1. ZnO (zinc oxide), Al-Na pair (AlZn–NaZn): HSE06 hybrid DFT (remark: shallow levels aren't counted) lowest-energy charge state throughout the bandgap 0 e
2. Ge (germanium), Sb-O pair (Sb_Ge–Oᵢ): HSE06 hybrid DFT (remark: shallow levels aren't counted) lowest-energy charge state throughout the bandgap 1 e
3. InP (indium phosphide), Se substitutional on P (SeP): HSE06 hybrid DFT (remark: shallow levels aren't counted) lowest-energy charge state throughout the bandgap 1 e
4. Si (silicon), B-C pair (BSi–CSi): HSE06 hybrid DFT (remark: shallow levels aren't counted) lowest-energy charge state throughout the bandgap -1 e